Calculated properties

| Crystal | Space group | Case | Theory | Result |
|---|---|---|---|---|
| Au3Cu | Pm-3m | +3.6% shear strain between [110] and [001] | HSE06 hybrid DFT | ΔE vs. the undeformed cell 1.990 meV/atom; tangential stress 1.339 GPa |
| In₅Ga₂Sb₃As₄ | No. 160 | -3.6% axial strain along [0001] at fixed cross-section | r2SCAN+D3(BJ) | ΔE vs. the undeformed cell 13.30 meV/atom; uniaxial stress (+ tensile, − compressive) -4.129 GPa |